Computed values

| formula | space group | case | theory | remark | effective mass of electrons [mₑ] |
|---|---|---|---|---|---|
| Na2LiPSe4 | I-4 | - | PBEsol+D3(BJ) | - | 0.83 |
| ordered ZrMo1.5W0.5O8 | P1, triclinic | - | r2SCAN meta-GGA | - | 1.82 |
| NbTaAlLaO8 | P2, monoclinic | - | SCAN | doubtful | 5.30 |
| BiSbSeTe2 | R3m | sheet, 1 layer | PBEsol+D3(BJ) | - | 0.09 |
| Al2Se2Te | I41md | - | r2SCAN meta-GGA | - | 0.43 |
| CaSb2O4 | C2/m | - | rVV10 | - | 0.82 |
| HfS2Br2 | C2/m, monoclinic | - | DFT-LDA | doubtful | 1.59 |
| Zn3Cd5Te8 | P1 | - | DFT (PBEsol) | - | 0.12 |